Simulation summary

crystal  system  method  remark  result
gaseous Co(dmap)3  dmap: 1-dimethylamino-2-propoxo  PBE0-D3(BJ)  a ground state's spin is unsure  shortest Co-O distance (centre to ligand) 1.828 Å; longest Co-O distance (centre to ligand) 1.917 Å; shortest Co-N distance (centre to ligand) 1.984 Å; longest Co-N distance (centre to ligand) 4.474 Å; intrinsic atomic orbital charge on the central Co 1.37 e; Bader charge on the central Co 1.47 e
gaseous Co(acac)(C4H6)  C4H6: butadiene, acac: acetylacetonato  PBE0-D3(BJ)  a ground state's spin is unsure  shortest Co-O distance (centre to ligand) 1.887 Å; longest Co-O distance (centre to ligand) 1.982 Å; shortest Co-C distance (centre to ligand) 2.070 Å; longest Co-C distance (centre to ligand) 2.147 Å; intrinsic atomic orbital charge on the central Co 1.12 e; Bader charge on the central Co 1.05 e
gaseous Co(OAc)  name: (acetato)cobalt  ωB97X-D3(BJ)  -  shortest Co-O distance (center to ligand) 2.024 Å; longest Co-O distance (center to ligand) 2.070 Å; O-Co-O angle 65 degrees